{"compound": "hexagonal intermetallic ZrNiAl", "space_group": "P-62m, #189", "system": "(10-11) facet, spin-unpolarized", "method": "r²SCAN", "surface formation energy [J m⁻²]": 2.12}
{"compound": "tetragonal intermetallic CaZr2Ir2", "space_group": "I4/mmm, #139", "system": "(105) facet", "method": "r²SCAN", "surface formation energy [J m⁻²]": 1.49}